the aqueous conversion of [Ni(NH3)3(OH)(H2O)2]⁺ (octahedral, triplet) to [Ni(NH3)3(OH)(H2O)]⁺ (square pyramidal, triplet) (balanced by liquid water) was studied in r²SCAN-D4/SMD//B3LYP-D4 with no outer waters (remark: not checked against measurements), where its standard Gibbs energy change at 25 °C equals 5.9 kJ/mol.
Within PBE0-D3(BJ)/SMD//B3LYP-D4 with no outer waters, the aqueous conversion of [Cu(OH)(H2O)5]²⁺ (octahedral, triplet) to [Cu(OH)(H2O)5]²⁺ (octahedral, singlet) (remark: not checked against measurements; a ligand is largely a radical, so the oxidation state is only formal) is found to have a standard Gibbs energy change at 25 °C of 59.2 kJ/mol.
the aqueous conversion of [TeCl(OH)3(H2O)2] (distorted octahedral, singlet) to [TeCl(OH)3] (seesaw, singlet) (balanced by liquid water) was studied in r²SCAN-D4/SMD//B3LYP-D4 with no outer waters (remark: not checked against measurements), where its standard Gibbs energy change at 25 °C equals -15.0 kJ/mol.
Within ωB97M-V/SMD//B3LYP-D4 with 12 explicit outer waters and a learned potential's vibrations, the aqueous conversion of [BaF(H2O)7]⁺ (dodecahedral, singlet) to [BaF(H2O)7]⁺ (square antiprismatic, singlet) (remark: not checked against measurements; unsure by about 10 kJ/mol) is found to have a standard Gibbs energy change at 25 °C of 6.0 kJ/mol.
Within ωB97M-V/SMD//B3LYP-D4 with no outer waters, the aqueous conversion of [Ga(OH)3(H2O)2] (trigonal bipyramidal, singlet) to [Ga(OH)3(H2O)] (tetrahedral, singlet) (balanced by liquid water) (remark: not checked against measurements) is found to have a standard Gibbs energy change at 25 °C of -7.8 kJ/mol.
Within LC-ωPBE-D3(BJ)/SMD//B3LYP-D4 with no outer waters, the aqueous conversion of [CrCl2(OH)2(H2O)2]⁻ (octahedral, quartet) to [CrCl2(OH)2(H2O)]⁻ (square pyramidal, quartet) (balanced by liquid water) (remark: not checked against measurements) is found to have a standard Gibbs energy change at 25 °C of 17.7 kJ/mol.
the aqueous conversion of [Ni(CH3O3S)(H2O)5]⁺ (octahedral, triplet, ligand bound by 1 sulfuryl O) to [Ni(CH3O3S)(H2O)4]⁺ (octahedral, triplet, ligand bound by 2 sulfuryl O) (balanced by liquid water; ligand, in any protonation state: methanesulfonate) was studied in PBE0-D3(BJ)/SMD//B3LYP-D4 with no outer waters (remark: not checked against measurements), where its standard Gibbs energy change at 25 °C equals 22.9 kJ/mol.
the aqueous conversion of [In(C3H3NS)(H2O)5]³⁺ (octahedral, singlet, ligand bound by 1 ring N) to [In(C3H3NS)(H2O)6]³⁺ (pentagonal bipyramidal, singlet, ligand bound by 1 ring N) (balanced by liquid water; ligand, in any protonation state: thiazole) was studied in ωB97M-V/SMD//B3LYP-D4 with no outer waters (remark: not checked against measurements), where its standard Gibbs energy change at 25 °C equals 15.9 kJ/mol.
Within LC-ωPBE-D3(BJ)/SMD//B3LYP-D4 with no outer waters, the aqueous conversion of [Co(C2H4O7P2)(H2O)4]²⁻ (octahedral, quartet, ligand bound by 2 phosphoryl O, protonated at alcohol O) to [Co(C2H4O7P2)(H2O)3]²⁻ (trigonal bipyramidal, quartet, ligand bound by 2 phosphoryl O, protonated at alcohol O) (balanced by liquid water; ligand, in any protonation state: 1-hydroxyethane-1,1-diphosphonate) (remark: not checked against measurements) is found to have a standard Gibbs energy change at 25 °C of 7.1 kJ/mol.
Within r²SCAN-D4/SMD//B3LYP-D4 with no outer waters, the aqueous conversion of [Sn(HPO4)(H2O)3] (distorted seesaw, singlet, ligand bound by 1 phosphoryl O, protonated at phosphoryl O) to [Sn(H2PO4)(OH)(H2O)2] (seesaw, singlet, ligand bound by 1 phosphoryl O, protonated at phosphoryl O ×2) (balanced by liquid water; ligand, in any protonation state: phosphate) (remark: not checked against measurements) is found to have a standard Gibbs energy change at 25 °C of -2.1 kJ/mol.
Within PBE0-D3(BJ)/SMD//B3LYP-D4 with no outer waters, the aqueous conversion of [Si(C9H6NO)(OH)3] (trigonal bipyramidal, singlet, ligand bound by 1 phenolic O and 1 ring N) to [Si(C9H6NO)(OH)3] (tetrahedral, singlet, ligand bound by 1 phenolic O) (ligand, in any protonation state: 8-hydroxyquinolinate) (remark: not checked against measurements) is found to have a standard Gibbs energy change at 25 °C of 0.1 kJ/mol.
the aqueous conversion of [Cu(CHN4)(H2O)2] (T-shaped, singlet, ligand bound by 1 ring N) to [Cu(CHN4)(H2O)] (linear, singlet, ligand bound by 1 ring N) (balanced by liquid water; ligand, in any protonation state: tetrazolate) was studied in r²SCAN-D4/SMD//B3LYP-D4 with no outer waters (remark: not checked against measurements; a structure keeps a stray imaginary mode), where its standard Gibbs energy change at 25 °C equals -1.8 kJ/mol.
the aqueous conversion of [GaCl5]²⁻ (trigonal bipyramidal, singlet) to [GaCl5(H2O)]²⁻ (octahedral, singlet) (balanced by liquid water) was studied in r²SCAN-D4/SMD//B3LYP-D4 with no outer waters (remark: not checked against measurements), where its standard Gibbs energy change at 25 °C equals 21.9 kJ/mol.
Within ωB97M-V/SMD//B3LYP-D4 with no outer waters, the aqueous conversion of [ReO2(O2)(OH)(H2O)] (roughly octahedral, singlet, ligand bound by 2 O) to [ReO3(HO2)(H2O)] (trigonal bipyramidal, singlet, ligand bound by 1 O, protonated at O) (balanced by liquid water; ligand, in any protonation state: peroxide) (remark: not checked against measurements) is found to have a standard Gibbs energy change at 25 °C of 10.7 kJ/mol.
Within LC-ωPBE-D3(BJ)/SMD//B3LYP-D4 with no outer waters, the aqueous conversion of [Ga(HO2)(OH)(H2O)4]⁺ (octahedral, singlet, ligand bound by 1 O, protonated at O) to [Ga(HO2)(OH)(H2O)3]⁺ (trigonal bipyramidal, singlet, ligand bound by 1 O, protonated at O) (balanced by liquid water; ligand, in any protonation state: peroxide) (remark: not checked against measurements) is found to have a standard Gibbs energy change at 25 °C of 5.6 kJ/mol.
Within ωB97M-V/SMD//B3LYP-D4 with no outer waters, the aqueous conversion of [Ni(NH2OH)(H2O)5]²⁺ (octahedral, triplet, ligand bound by 1 amine N, protonated at O on N) to [Ni(NH2OH)(H2O)5]²⁺ (octahedral, triplet, ligand bound by 1 O on N, protonated at amine N) (ligand, in any protonation state: hydroxylamine) (remark: not checked against measurements) is found to have a standard Gibbs energy change at 25 °C of 7.5 kJ/mol.
Within ωB97M-V/SMD//B3LYP-D4 with 12 explicit outer waters and a learned potential's vibrations, the aqueous conversion of [Cu(C4H4O5)(H2O)5] (octahedral, doublet, ligand bound by 1 carboxyl O, protonated at alcohol O) to [Cu(C4H4O5)(H2O)3] (octahedral, doublet, ligand bound by 1 alcohol OH and 2 carboxyl O, protonated at coordinated alcohol O) (balanced by liquid water; ligand, in any protonation state: L-malate) (remark: not checked against measurements; unsure by about 10 kJ/mol) is found to have a standard Gibbs energy change at 25 °C of 4.0 kJ/mol.
Within r²SCAN-D4/SMD//B3LYP-D4 with no outer waters, the aqueous conversion of [Si(C6H6O7)(OH)3]⁻ (trigonal bipyramidal, singlet, ligand bound by 1 alcohol O and 1 carboxyl O, protonated at carboxyl O ×2) to [Si(C6H5O7)(OH)2]⁻ (tetrahedral, singlet, ligand bound by 1 alcohol O and 1 carboxyl O, protonated at carboxyl O) (balanced by liquid water; ligand, in any protonation state: citrate) (remark: not checked against measurements) is found to have a standard Gibbs energy change at 25 °C of 1.3 kJ/mol.
the aqueous conversion of [Ce(C6H5O2)(H2O)7]²⁺ (capped square antiprismatic, doublet, ligand bound by 1 phenolic O and 1 phenolic OH, protonated at coordinated phenolic O) to [Ce(C6H5O2)(H2O)8]²⁺ (tricapped trigonal prismatic, doublet, ligand bound by 1 phenolic O, protonated at phenolic O) (balanced by liquid water; ligand, in any protonation state: catecholate) was studied in r²SCAN-D4/SMD//B3LYP-D4 with no outer waters (remark: not checked against measurements; Ce's f orbital was held fixed, which can move it by several kJ/mol), where its standard Gibbs energy change at 25 °C equals 10.0 kJ/mol.
Within r²SCAN-D4/SMD//B3LYP-D4 with no outer waters, the aqueous conversion of [Ru(NH2OH)2(H2O)4]³⁺ (octahedral, doublet, ligand bound by 1 O on N and 1 amine N, protonated at O on N and amine N) to [Ru(NH2OH)2(H2O)4]³⁺ (octahedral, doublet, ligand bound by 2 amine N, protonated at O on N ×2) (ligand, in any protonation state: hydroxylamine) (remark: not checked against measurements) is found to have a standard Gibbs energy change at 25 °C of 11.2 kJ/mol.
the aqueous conversion of [Sb(C2O4)(OH)(H2O)] (distorted seesaw, singlet, ligand bound by 2 carboxyl O) to [Sb(C2O4)(OH)(H2O)2] (square pyramidal, singlet, ligand bound by 2 carboxyl O) (balanced by liquid water; ligand, in any protonation state: oxalate) was studied in LC-ωPBE-D3(BJ)/SMD//B3LYP-D4 with no outer waters (remark: not checked against measurements), where its standard Gibbs energy change at 25 °C equals 8.4 kJ/mol.
the aqueous conversion of [Hf(C2H4NO2)(OH)3(H2O)2] (distorted pentagonal bipyramidal, singlet, ligand bound by 1 O on N and 1 carbonyl O, protonated at amide N) to [Hf(C2H4NO2)(OH)3(H2O)] (octahedral, singlet, ligand bound by 1 O on N and 1 carbonyl O, protonated at amide N) (balanced by liquid water; ligand, in any protonation state: acetohydroxamate) was studied in PBE0-D3(BJ)/SMD//B3LYP-D4 with no outer waters (remark: not checked against measurements), where its standard Gibbs energy change at 25 °C equals -27.5 kJ/mol.
the aqueous conversion of [In(HO2)2(H2O)5]⁺ (capped octahedral, singlet, ligand bound by 2 O, protonated at O ×2) to [In(HO2)2(H2O)4]⁺ (octahedral, singlet, ligand bound by 2 O, protonated at O ×2) (balanced by liquid water; ligand, in any protonation state: peroxide) was studied in LC-ωPBE-D3(BJ)/SMD//B3LYP-D4 with no outer waters (remark: not checked against measurements), where its standard Gibbs energy change at 25 °C equals -26.6 kJ/mol.
Within LC-ωPBE-D3(BJ)/SMD//B3LYP-D4 with no outer waters, the aqueous conversion of [Cd(H2O)7]²⁺ (capped trigonal prismatic, singlet) to [Cd(H2O)5]²⁺ (trigonal bipyramidal, singlet) (balanced by liquid water) (remark: not checked against measurements) is found to have a standard Gibbs energy change at 25 °C of -0.6 kJ/mol.
Within ωB97M-V/SMD//B3LYP-D4 with no outer waters, the aqueous conversion of [FeCl2(OH)(H2O)]⁻ (distorted tetrahedral, quintet) to [FeCl2(OH)]⁻ (trigonal planar, quintet) (balanced by liquid water) (remark: not checked against measurements) is found to have a standard Gibbs energy change at 25 °C of 7.3 kJ/mol.
Within LC-ωPBE-D3(BJ)/SMD//B3LYP-D4 with no outer waters, the aqueous conversion of [TiOF(H2O)4]⁺ (distorted octahedral, singlet) to [TiF(OH)2(H2O)3]⁺ (octahedral, singlet) (balanced by liquid water) (remark: not checked against measurements) is found to have a standard Gibbs energy change at 25 °C of -0.6 kJ/mol.
the aqueous conversion of [Zn(C2H3O2)(H2O)5]⁺ (octahedral, singlet, ligand bound by 1 carboxyl O) to [Zn(C2H3O2)(H2O)3]⁺ (trigonal bipyramidal, singlet, ligand bound by 2 carboxyl O) (balanced by liquid water; ligand, in any protonation state: acetate) was studied in ωB97M-V/SMD//B3LYP-D4 with no outer waters (remark: not checked against measurements), where its standard Gibbs energy change at 25 °C equals 7.1 kJ/mol.
the aqueous conversion of [InF(OH)(H2O)4]⁺ (octahedral, singlet) to [InF(OH)(H2O)5]⁺ (pentagonal bipyramidal, singlet) (balanced by liquid water) was studied in ωB97M-V/SMD//B3LYP-D4 with no outer waters (remark: not checked against measurements), where its standard Gibbs energy change at 25 °C equals 13.5 kJ/mol.
Within ωB97M-V/SMD//B3LYP-D4 with no outer waters, the aqueous conversion of [Ga(C4H2O4)(H2O)4]⁺ (octahedral, singlet, ligand bound by 2 carboxyl O) to [Ga(C4H2O4)(H2O)5]⁺ (octahedral, singlet, ligand bound by 1 carboxyl O) (balanced by liquid water; ligand, in any protonation state: maleate) (remark: not checked against measurements) is found to have a standard Gibbs energy change at 25 °C of 5.7 kJ/mol.
Within ωB97M-V/SMD//B3LYP-D4 with no outer waters, the aqueous conversion of [NbO(O2)2(OH)]²⁻ (roughly pentagonal pyramidal, singlet, ligand bound by 4 O) to [Nb(O2)2(OH)3]²⁻ (pentagonal bipyramidal, singlet, ligand bound by 4 O) (balanced by liquid water; ligand, in any protonation state: peroxide) (remark: not checked against measurements) is found to have a standard Gibbs energy change at 25 °C of 22.7 kJ/mol.
Within ωB97M-V/SMD//B3LYP-D4 with 12 explicit outer waters and a learned potential's vibrations, the aqueous conversion of [Cu(C2H2O2S)(H2O)2]⁻ (T-shaped, singlet, ligand bound by 1 thiol S) to [Cu(C2H2O2S)(H2O)]⁻ (linear, singlet, ligand bound by 1 thiol S) (balanced by liquid water; ligand, in any protonation state: thioglycolate) (remark: not checked against measurements; unsure by about 10 kJ/mol) is found to have a standard Gibbs energy change at 25 °C of 8.0 kJ/mol.
the aqueous conversion of [ZrF2(OH)3(H2O)]⁻ (octahedral, singlet) to [ZrF2(OH)3]⁻ (trigonal bipyramidal, singlet) (balanced by liquid water) was studied in PBE0-D3(BJ)/SMD//B3LYP-D4 with no outer waters (remark: not checked against measurements), where its standard Gibbs energy change at 25 °C equals -1.4 kJ/mol.